BEEF-vdW run on BaIr in Pnma finished: average volume per atom = 31.5 Å³ per atom
DFT-PBEsol run on Zr2Ru3NiSi2Ge in Amm2 finished: average volume per atom = 14.9 Å³ per atom